DFT results

1. Ir(111)-(2×2) with 0.25 ML of O in fcc sites, O atom (bonded to C, and to Ir of the surface) of intact adsorbed hexafluoroacetylacetone (enol), adsorbed at a surface density of 0.98 × 10¹⁴ per cm²: r²SCAN ΔSCF on r²SCAN+rVV10 geometries (remark: its lab check passed, but had no case like this; a bond of the surface opens) O 1s core-level binding energy (CLBE, Fermi-level reference, aligned to one measured peak) 531.32 eV
2. the aqueous cleavage of the Si-N bond of SiH(NH2)2-NHSiH3 (a cluster model of hydrogen-rich nitride or polysilazane) by water, 3 further explicit waters, in pure water, associative path: ωB97M-V/SMD//B3LYP-D4 (remark: this method missed its lab check; ωB97M-V's Si-N barriers are far below those from measured etch rates) Δ‡G at 25 °C (greatest increase from the reactants or any preceding local minimum) 74.8 kJ/mol, log10(k_Eyring/s⁻¹) per bond at 25 °C in pure water -0.3
3. amorphous In-Ga mixed oxide with a molar In-to-Ga ratio of 1:1, O atom (bonded to 1 In and 2 Ga; 3.15 Å from the defect) at interstitial H (charge +1; as a hydroxyl; nearest metals Ga at 2.4 Å, In at 2.7 Å, In at 2.8 Å, Ga at 3.1 Å and Ga at 3.3 Å): HSE06 on r²SCAN geometries (remark: such values missed their lab check; a learned potential made the glass) C_Q (e²qQ/h) of ¹⁷O 5.76 MHz
4. a single Ru adatom on Cu(111) with Zn in a quarter of its top layer: r²SCAN+rVV10 (remark: not checked against measurements; the added element's arrangement is assumed) lowest hopping diffusion barrier 0.190 eV
5. atomic fluorine adsorbed on the AlN(101̄0) surface with one OH on each topmost Al atom and one H on each topmost N atom, adsorbate surface density 1.08 × 10¹⁸ m⁻²: r²SCAN+rVV10 (remark: the surface is metastable, as it has a lower form; a bond of the surface opens) slab deformation energy 3.98 eV, adsorbate-slab interaction energy, excluding deformation energies -6.18 eV, dispersion component of the adsorption energy from the nonlocal correlation functional -0.09 eV, ΔZPE of adsorption 0.06 eV, harmonic wavenumber of the highest-frequency adsorbate mode 649 cm-1
6. reaction Si(SiH₃)Cl₃(g) + e⁻ → SiCl₃⁻(g) + SiH₃(g): r²SCAN-D4//ωB97X-D3(BJ) (remark: not checked against measurements) thermochemical reaction threshold ΔE(0 K) 0.34 eV
7. rock-salt ZnO doped with 25 at.% Sr (cation basis), 0 GPa, Zn₃₆Sr₁₂O₄₈ quasirandom supercell, single configuration: r²SCAN+rVV10 (remark: not checked against measurements) a-axis lattice constant 4.540 Å
8. star-C4 adsorbed on Al-terminated Al3Ti(110), star-C4: three bare carbon atoms around a fourth: optB88-vdW//rev-vdW-DF2 (remark: the same calculation in rev-vdW-DF2 missed its lab check) E_f (vs. CH₄(g), H₂(g)) 7.02 eV
9. T-phase (P42/nmc) Hf₀.₅Zr₀.₅O₂ (100) film with 8 layers of metal ions and vacuum on both sides, top and bottom each with 3 NH instead of O per 37 Å² cell, alternating atomic layers of Hf and Zr, (hkl) in the 3.6 × 3.6 × 5.2 Å setting: one-shot HSE06 on r²SCAN+rVV10 orbitals and geometries (remark: not checked against measurements; it may have no barrier to the lower form; sensitive to the arrangement of H; only metastable; the k-mesh can miss a band edge) electron affinity from the bulk CBM, averaged over both surfaces 0.18 eV
10. beta-Ga2O3 [C2/m], Os on Ga's site, in its lowest form at each charge: DD-r²SCAN (remark: the supercell may bias an open shell's anisotropy; not checked against measurements) rate of change of formation energy with (001) in-plane biaxial tensile strain at charge 0 -100 meV/%, slope of defect formation energy vs. axial tensile strain, uniaxial stress in the [100] direction, q = 0 -12 meV/%
11. Cl₂(ads) on a-SiO₂, OH site density 4.1 /nm², adsorbed as the whole molecule, 0.69 per square nanometre: HSE06-D3//r²SCAN+rVV10 (remark: the same calculation in r2SCAN+rVV10 missed its lab check; one small patch, and a learned potential made the glass; the surface is metastable, as it has a lower form) Ead (negative values indicate attraction to the surface) -0.47 eV
12. SiGe (F-43m) with a substitutional lead concentration of 1.5×10²¹ cm⁻³ (6.25% of the germanium sublattice), ordered alloy, periodic dopants in charge state q = 0, undoped lattice parameters from r2SCAN, w/o SOC: r2SCAN meta-GGA (remark: the same calculation in HSE06 missed its lab check; other states lie between the host-like edges) calculated doping-induced band gap change between the host-like band edges -0.090 eV
13. the gas-phase reaction WCl5 + Si(NH2)(OSiH3)3 → W(NH2)Cl4 + SiCl(OSiH3)3, second reactant: a molecular model of an amino group on oxide; surface modeled: silicon oxynitride: ωB97M-V//ωB97X-D3(BJ) (remark: not checked against measurements; strong spin-orbit coupling is left out) enthalpy of activation at 298 K (doublet pathway, from separated reactants) -8.3 kJ/mol
14. COOH(a) → CO(a) + OH(a) at the Al-terminated Al₃Ta(110) surface: rev-vdW-DF2 (remark: this method missed its lab check) activation energy from the adsorbed reactant 0.60 eV
15. a-InGaZnO (In:Ga:Zn = 2:2:1), 14 Zn atoms, melt-quench model no. 4, without defects: r²SCAN with semicore states (remark: such values missed their lab check; a learned potential made the glass) avg. ⁶⁷Zn QCC magnitude (C_Q, all sites) 18.4 MHz, mean absolute ⁶⁷Zn quadrupolar coupling constant C_Q over the 8 sites coordinated by 4 O atoms 18.6 MHz, mean absolute ⁶⁷Zn quadrupolar coupling constant C_Q over the 6 sites coordinated by 5 O atoms 18.2 MHz
16. the gas-phase dissociative electron attachment e⁻ + GeH(NMe2)2 → Ge(NMe2)2⁻ + H: ωB97M-V//ωB97X-D3(BJ) (remark: not checked against measurements) thermochemical reaction threshold ΔE(0 K) 1.24 eV